gas-phase ion-pair formation e⁻ + HfEt(NMe2)3 → Hf(NMe2)3⁺ + C2H5⁻ + e⁻ by PBE0-D3(BJ)//ωB97X-D3(BJ) (remark: not checked against measurements) -> thermochemical onset at 0 K 8.72 eV
F-atom loss on electron ionization of gaseous BFBr₂ (products: BBr₂⁺ + F + 2 e⁻) by PBE0-D3(BJ)//ωB97X-D3(BJ) (remark: not checked against measurements) -> thermochemical onset at 0 K 14.05 eV
dissociative attachment process e + Ge(SiCl₃)Cl₃ → Cl + Ge(SiCl₃)Cl₂⁻ in the gas phase by r2SCAN-D4//ωB97X-D3(BJ) (remark: not checked against measurements) -> thermochemical onset at 0 K 0.21 eV
reaction AlF₂Cl(g) + e⁻ → AlF₂⁺(g) + Cl⁻(g) + e⁻ by CCSD(T)//ωB97X-D3(BJ) (remark: not checked against measurements) -> thermochemical onset at 0 K 10.10 eV
I-atom loss on electron ionization of gaseous AlBrI₂ (products: AlBrI⁺ + I + 2 e⁻) by CCSD(T)//ωB97X-D3(BJ) (remark: not checked against measurements) -> thermochemical onset at 0 K 10.67 eV
gas-phase negative ion formation via e⁻ + SeO₂Br₂ → SeOBr₂ + O⁻ by CCSD(T)//ωB97X-D3(BJ) (remark: not checked against measurements) -> thermochemical onset at 0 K 0.93 eV
the gas-phase dissociative electron attachment e⁻ + AlH2(CF3) → AlH2 + CF3⁻ by CCSD(T)//ωB97X-D3(BJ) (remark: not checked against measurements) -> thermochemical onset at 0 K 1.66 eV
gas-phase dissociative electron attachment e⁻ + SiF2(OSiMe3) → SiF(OSiMe3) + F⁻ by ωB97M-V//ωB97X-D3(BJ) (remark: not checked against measurements) -> thermochemical onset at 0 K 1.04 eV
gas-phase dissociative ionization e⁻ + BMe3(NMe3) → BMe2(NMe3)⁺ + CH3 + 2 e⁻ by r2SCAN-D4//ωB97X-D3(BJ) (remark: not checked against measurements) -> thermochemical onset at 0 K 8.00 eV
gas-phase dissociative ionization e⁻ + GeMe3(NHtBu) → GeMe2(NHtBu) + CH3⁺ + 2 e⁻ by ωB97M-V//ωB97X-D3(BJ) (remark: not checked against measurements) -> thermochemical onset at 0 K 13.05 eV
dissociative attachment process e + SeOF₂ → F + SeOF⁻ in the gas phase by PBE0-D3(BJ)//ωB97X-D3(BJ) (remark: not checked against measurements) -> thermochemical onset at 0 K 1.94 eV
the gas-phase dissociative ionization e⁻ + AlMe2(dmae) → AlMe(dmae)⁺ + CH3 + 2 e⁻, dmae: 2-dimethylaminoethoxo by ωB97M-V//ωB97X-D3(BJ) (remark: not checked against measurements) -> thermochemical onset at 0 K 8.57 eV